First-principles data

Q: What does PET-OMat-S+D3(BJ) (machine-learned potential) give for GeSi5N8 in R-3m (+0.75% biaxial strain in the (0001) plane)?
A: The mean atomic volume is 8.7 Å³/atom.